First-principles data

| crystal | symmetry | system | theory | remark | result |
|---|---|---|---|---|---|
| bixbyite indium oxide | - | Al_In–Mg_In pair, charge 0, spin 1/2, on the In site with 6 O at a mean 2.18 Å and the In site with 6 O at a mean 2.19 Å, about C1 symmetry, nucleus: Al with 6 O at 1.92 to 2.02 Å, part of the defect, 1.97 Å from the atom with the most spin | PBEsol on HSE06 geometries | a lower, rearranged state exists | quadrupole coupling constant CQ(²⁷Al) 4.50 MHz; Voronoi atomic spin population ρ -0.007 electrons |
| aluminum nitride (AlN) | - | Ge_Al–O_N pair, charge -1, spin 1/2, about C1 symmetry, nucleus: Al with 4 N at 1.88 to 1.90 Å, 5.15 Å from the atom with the most spin | DD-PBE0 on HSE06 geometries | this charge is never the stable one | quadrupole coupling constant CQ(²⁷Al) 2.11 MHz; Voronoi atomic spin population ρ 0.007 electrons |
| o-hafnium oxide | #29 | Al_Hf–N_O pair, charge +1, spin 1/2, on the O site with 3 Hf at a mean 2.10 Å, about C1 symmetry, nucleus: Al with 4 O at 1.81 to 2.02 Å and 1 N at 1.93 Å, part of the defect, 1.93 Å from the atom with the most spin | DD-PBE0 on HSE06 geometries | the electron may be partly the host's own | quadrupole coupling constant CQ(²⁷Al) -10.3 MHz; Voronoi atomic spin population ρ -0.004 electrons |
| alpha-Al2O3 | R-3c | Ta on Al's site, charge -3, spin 1/2, about C1 symmetry, nucleus: Al with 3 O at 1.83 to 1.93 Å, 2.54 Å from the atom with the most spin | DD-PBE0 on HSE06 geometries | this charge is never the stable one | quadrupole coupling constant CQ(²⁷Al) 11.5 MHz; Voronoi atomic spin population ρ -0.002 electrons |
| low quartz (silica) | - | Al_Si–Zr_Si pair, charge 0, spin 1/2, about C1 symmetry, nucleus: Al with 4 O at 1.69 to 1.80 Å, part of the defect, 1.8 Å from the atom with the most spin | DD-PBE0 on HSE06 geometries | HSE06, which gave the structure, may spread the hole too far | quadrupole coupling constant CQ(²⁷Al) 15.9 MHz; Voronoi atomic spin population ρ -0.012 electrons |
| MgO | Fm-3m | Al on Mg's site next to a vacancy of Mg, charge 0, spin 1/2, about Cs symmetry, nucleus: Al with 6 O at 1.91 to 2.06 Å, part of the defect, 3.58 Å from the atom with the most spin | r²SCAN on HSE06 geometries | HSE06, which gave the structure, may spread the hole too far; its structure isn't quite that of the measured centre | quadrupole coupling constant CQ(²⁷Al) -1.99 MHz; Voronoi atomic spin population ρ -0.001 electrons |
| anatase titanium dioxide | #141 | Al_Ti–H_i pair, charge +1, spin 1/2, about Cs symmetry, nucleus: Al with 6 O at 1.84 to 1.98 Å, part of the defect, 1.92 Å from the atom with the most spin | r²SCAN on HSE06 geometries | a lower, rearranged state exists | quadrupole coupling constant CQ(²⁷Al) -3.13 MHz; Voronoi atomic spin population ρ -0.008 electrons |
| carbon (C) | #227 | Al_C–O_C pair, charge 0, spin 1/2, about Cs symmetry, nucleus: Al with 1 O at 1.71 Å and 3 C at 1.77 to 1.80 Å, part of the defect, 2.66 Å from the atom with the most spin | HSE06 | - | quadrupole coupling constant CQ(²⁷Al) 23.6 MHz; asymmetry of the EFG tensor 0.13; Voronoi atomic spin population ρ 0.007 electrons; d-orbital spin population in the atom's PAW sphere 0.001 electrons |